First-principles data

PET-OMat-S (machine-learned potential) run on rhombohedral C5Ti4W (R-3m), biaxial ε_∥ = -1.5%, (0001) plane finished: V/N = 10 Å^3/atom
MACE-MPA-0 (machine-learned potential) run on monoclinic Al4GaN6Y (Cm), biaxial ε_∥ = +3%, (100) plane finished: V/N = 12 Å^3/atom
PBEsol run on NbCrCSi (Pmm2) finished: V/N = 12 Å^3/atom
PBE+D3(BJ) run on tetragonal LiP5YZn6 (I4mm), at 1.5 gigapascals finished: V/N = 17 Å^3/atom
PBE run on orthorhombic Co2SnTm6 (Immm) finished: V/N = 24 Å^3/atom
SevenNet-l3i5 (machine-learned potential) run on orthorhombic BaO6Ru2Sr (Amm2), biaxial ε_∥ = +0.5%, (010) plane finished: V/N = 13 Å^3/atom
PET-OMat-S (machine-learned potential) run on alpha-CsSO2F (Pnma) finished: V/N = 24 Å^3/atom
MACE-MPA-0 (machine-learned potential) run on NiPt (P2), +1.6% uniaxial strain along [001] finished: V/N = 14 Å^3/atom